Calculated properties

Formula, Symmetry, Method, Remark, Theoretical E_gap [eV]
Cs3HoNb2O8, P-3m1, r2SCAN, 4f levels left out, 4.97
palladium(II) sulfate, "Cc, monoclinic", HSE06, -, 3.04
Mn3FeSe6, "R3, rhombohedral", HSE06, -, 0.00
Ca3PtGa3, C2/m, r2SCAN, -, 0.00
Nb2Rh3Zn, "P4/mmm, tetragonal", r2SCAN, -, 0.00
Rb3LiPu2O6, C2/m, HSE06, -, 2.63
CuRhTe4, "P2/m, monoclinic", r2SCAN+rVV10, -, 0.00
PaNp2O6, "Immm, orthorhombic", r2SCAN, -, 0.00
RbLuF4, "Cmcm, orthorhombic", HSE06, -, 8.14
Dy3O4Br, "Cmcm, orthorhombic", HSE06, 4f levels left out, 5.67
Ag2BiGeTe4, I-42m, r2SCAN+rVV10, -, 0.00
La2ZnO4, C2/m, GW (G₀W₀@r2SCAN), -, 5.04
RbInF4·2H2O, "C2/c, monoclinic", HSE06, -, 7.15
CuCmO2, R-3m, HSE06, -, 3.72
Sn2TeI2, R-3m, HSE06, -, 1.24
CsCO2N5, "C2/c, monoclinic", HSE06, -, 4.27